r2SCAN+rVV10 run on PbAs2Po4 (C2/m) finished: formation energy from the elements = 0.00 eV per atom
r2SCAN+U run on Mg3WO6 (Pc) finished: formation energy ΔEcp relative to the most competing phases = 59 meV per atom